Calculated properties

Q: What does PBEsol on r2SCAN+rVV10 geometries give for anatase TiO2 with 1 La for Ti and 1 V for Ti in 8 formula units (lowest arrangement found, stress-free, space group Cm, the ideal anatase cell's axes a ≤ b) (remark: not checked against measurements; functionals give different space groups)?
A: The mean Born effective charge of V along a is 3.72 e, the mean Born effective charge of V along b is 5.66 e, the mean Born effective charge of V along c is 4.97 e, the mean Born effective charge of O along a is -2.97 e, the mean Born effective charge of O along b is -3.00 e and the mean Born effective charge of O along c is -2.50 e.

Q: What does PBEsol on r2SCAN+rVV10 geometries give for Al/V co-substituted anatase TiO2 with 1 Al and 1 V on the Ti sublattice per 8 f.u. (minimum-energy configuration among those examined, symmetry P2, at zero applied stress, ideal anatase axes ordered a ≤ b) (remark: not checked against measurements)?
A: The mean Born effective charge of V along a is 6.08 e, the mean Born effective charge of V along b is 6.08 e, the mean Born effective charge of V along c is 6.62 e, the mean Born effective charge of O along a is -3.07 e, the mean Born effective charge of O along b is -3.07 e and the mean Born effective charge of O along c is -2.75 e.

Q: What does PBEsol on r2SCAN+rVV10 geometries give for a rutile cell of 8 TiO2 formula units in which 1 Y and 1 V occupy Ti sites (lowest-energy configuration found, relaxed to zero stress, space group Cm, parent rutile axes with a ≤ b) (remark: not checked against measurements; functionals give different forms of the rutile cell)?
A: The mean Born effective charge of V along a is 5.29 e, the mean Born effective charge of V along b is 5.29 e, the mean Born effective charge of V along c is 5.87 e, the mean Born effective charge of O along a is -2.71 e, the mean Born effective charge of O along b is -2.71 e and the mean Born effective charge of O along c is -3.16 e.